At the LDA level, MoO2 (space group Pa-3) (remark: doubtful: it includes the strain energy of another functional's geometry) shows an energy of formation of -2.00 eV/atom. In experiments on MoO2 (P21/c), the formation enthalpy is -583.7 kJ/mol (298 K, nonstoichiometric compound).

According to PBEsol, Nb4CrMoB4 (space group P4/m) has a volume of 11.6 Å³/atom.